We ran DFT (r2SCAN) on an O atom (of a hydroxyl; neighbours Ga at 1.99 Å (which has 5 O), Zn at 2.07 Å (5 O), Zn at 2.16 Å (3 O); H at 0.973 Å; 0.97 Å from the defect) at interstitial H (charge -1; as a hydroxyl; nearest metals Zn at 2.5 Å, Ga at 2.5 Å, Zn at 2.6 Å, Ga at 2.8 Å and Ga at 3.0 Å) in a-GaZnO (Ga:Zn = 5:1) (remark: not checked against measurements; a learned potential made the glass; metals trap two of the electrons; without the cell's charged background, about 0.2 eV higher per unit of positive charge; with the core hole its sign may differ) and found that its initial-state O 1s binding-energy shift (relative to its element's mean in the defect-free film) is 0.52 eV and its initial-state O 1s binding-energy shift (relative to the same atom without the defect) is 1.30 eV.
When an O atom (bonded to 2 In and 2 Zn; 3.60 Å from the defect) at an O vacancy holding one H (charge +1; as H on metal; the missing O was bonded to 3 In and 1 Zn; nearest metals In at 2.0 Å, In at 2.1 Å, Zn at 2.5 Å, In at 2.6 Å and Zn at 3.2 Å) in amorphous oxide with a metal composition of In:Ga:Zn = 2:1:3 is calculated with DFT (r2SCAN) (remark: not checked against measurements; a learned potential made the glass; without the cell's charged background, about 0.2 eV higher per unit of positive charge; with the core hole its sign may differ), the initial-state O 1s binding-energy shift (relative to its element's mean in the defect-free film) is -0.20 eV and the initial-state O 1s binding-energy shift (relative to the same atom without the defect) is 0.22 eV.